Simulation summary

formula & symmetry & system & method & result \\
\hline
ThIrSi3(112) & I4mm, No. 107 & - & r²SCAN & surface formation energy 1.4 J m-2 \\
Mg2Pt2SnSi & P21/m & (101) surface & RPBE & H adsorption energy (RPBE) -0.06 eV; adsorption energy of CH3 calculated with the RPBE functional 0.92 eV; difference in adsorption energy (H minus CH3) calculated with the RPBE functional -0.98 eV \\
Cs2Mg2(SO4)3 & P63, No. 173 & - & HSE & calculated band gap 7.2 eV \\
ZrCu4Al8 & I4/mmm, No. 139 & H in an interstitial position & r²SCAN & binding energy of an extra hydrogen atom to the host lattice -0.77 eV; excess volume of the cell with one added H atom over the pristine cell 2.8 Å^3; difference in total cell magnetic moment (with minus without one interstitial H atom) 0.00 μ_B \\
Pt3Co/Ir(111) (ε = +2%) & - & - & RPBE & εd -2.43 eV; lowest ΔE for place exchange with the second layer 0.01 eV; residual of OH from the linear scaling relationship (LSR) 0.04 eV \\
Li3OI & P63/mmc, No. 194 & - & r2SCAN+rVV10 & magnetic moment per atom 0.0 μ_B/atom \\
LaFe2Si2(001) & I4/mmm, No. 139 & - & RPBE & dissociation barrier of adsorbed NH3 (RPBE) 0.77 eV; DFT-RPBE NH3 dissociation barrier starting from the gas-phase molecule 0.37 eV; RPBE dissociative adsorption energy of NH3 (adjacent fragments) -0.37 eV; RPBE energy of the NH3 dissociation transition state relative to the gas-phase molecule and clean surface 0.37 eV; adsorption energy of intact NH3 (RPBE) -0.41 eV \\
Na-doped SnS (10^18.4 cm⁻³) grown at 370 °C with an anion share of 1 & - & - & HSE (33% exact exchange) defect energies in mass action & log₁₀ of the free-hole density nh in cm⁻³ 18.64; log₁₀ of the charge carried by compensating defects in e per cm³ 12.12; supersaturation in energy terms -0.213 eV \\